* amorphous InGaZnO4 (a-InGaZnO4), In atom (bonded to 6 O; 3.88 Å from the defect) at interstitial H (charge +1; as a hydroxyl; nearest metals Ga at 2.5 Å, In at 2.7 Å, In at 2.8 Å, Ga at 3.1 Å and In at 3.1 Å): LAK on r2SCAN geometries (remark: such values missed their lab check, which had only other elements; a learned potential made the glass; the sign means little, as η is near 1) C_Q(¹¹⁵In) 115 MHz